Computed values

HSE06 on r2SCAN geometries run on amorphous InGaZnO4, O atom (bonded to 2 In and 1 Ga; 3.08 Å from the defect) at interstitial H (charge -1; as a hydroxyl; nearest metals Zn at 2.4 Å, Ga at 2.6 Å, In at 2.6 Å, In at 2.9 Å and Zn at 3.2 Å) (remark: such values missed their lab check; a learned potential made the glass; it may ionize in a larger cell; metals trap two of the electrons, and in HSE06 such forms are almost never as stable as charge +1; includes a lasting rearrangement of the glass) finished: NQCC C_Q for ¹⁷O = 3.84 MHz